Calculated properties

1. amorphous SiBCN containing 8 atomic percent hydrogen (modeled as Si28B24N54C8H10), one Xe atom, at the migration bottleneck of one glass model, centred 1.73 Å from the nearest atom before gas insertion, tightest contact 2.35 Å from guest Xe to host H: rev-vdW-DF2 on r2SCAN+rVV10 geometries (remark: not checked against measurements; the glass is a bond-switching model; bonds of the glass change; what the saddle joins is unconfirmed; a structure isn't fully relaxed; the barrier is only a lower bound for its path; one of the path's saddles is unconfirmed, so the barrier may be too low) barrier to permeation (highest point of the easiest path through the glass, relative to the free gas) 6.57 eV
2. cubic La2O3 (Ia-3), Nb on La's site, on the 24d site with 6 O neighbours at a mean 2.45 Å: HSE06 (remark: a charge may not be stable) emission width at 300 K (hole capture at charge +1) 0.71 eV
3. bare Co(0001), reaction SiH2* → SiH* + H* (further dissociation; following SiH4 → SiH3* + H* and then SiH3* → SiH2* + H*; the grafted Si is bonded to three Co of the surface), 0.84 nm² cell: rev-vdW-DF2//r2SCAN+rVV10 (remark: not checked against measurements) reaction energy -0.20 eV
4. (0001)-oriented α-quartz SiO2 taken from a bare surface of siloxane bridges to a loading of 2.8 adsorbed HCl per nm², simulation cell with a 1.44 nm² cross-section parallel to the surface: HSE06//r2SCAN+rVV10 (remark: a rebuilt layer, which a real surface needn't reach) lowest unoccupied level of the slab's upper half (relative to vacuum) -1.79 eV
5. amorphous In-Zn-O with In:Zn = 2:1, In atom (bonded to 5 O; 3.51 Å from the defect) at an O vacancy holding two H (charge 0; as two H on metals; the missing O was bonded to 1 In and 2 Zn; nearest metals Zn at 2.0 Å, In at 2.1 Å, Zn at 2.3 Å, In at 3.4 Å and In at 3.4 Å): r2SCAN (remark: such values missed their lab check, which had only other elements; a learned potential made the glass) quadrupole coupling C_Q of ¹¹⁵In -232 MHz, field-gradient asymmetry η 0.86
6. monoclinic ZrO2 (P21/c), Y on Zr's site next to a vacancy of O, charge 0, spin 1/2, on the O site with 3 Zr at a mean 2.09 Å, about C1 symmetry, nucleus: Zr with 6 O at 2.04 to 2.26 Å, with the most spin: r2SCAN on HSE06 geometries net spin on the atom (in its Voronoi cell) 0.306 electrons
7. ordered Hf0.5Zr0.5O2 (Pc, no. 7), N at the O position neighboring F at the O position, polar orthorhombic phase, Hf and Zr in alternate (001) planes, charge -1, spin 1/2, on the O site with 1 Hf and 2 Zr at a mean 2.11 Å and the O site with 2 Hf and 2 Zr at a mean 2.19 Å, about C1 symmetry, nucleus: F with 2 Zr at 2.17 to 2.33 Å and 1 Hf at 2.25 Å, part of the defect, 2.17 Å from the atom with the most spin: r2SCAN on HSE06 geometries net spin on the atom (in its Voronoi cell) 0.016 electrons
8. a single Rh adatom at a close-packed step of Al(100): PBEsol (remark: the same calculation in r2SCAN+rVV10 missed its lab check on barriers; the adatom is metastable, as it's lower once it enters or rearranges the surface) hopping barrier along the step's foot 0.737 eV